First-principles data

crystal & symmetry & method & formation energy from the elements [eV atom⁻¹] \\
\hline
ZrCuIn & F-43m & DFT (r2SCAN) & -0.3 \\
Y2HfC3 & I4/mmm, no. 139 & rev-vdW-DF2 & -0.4 \\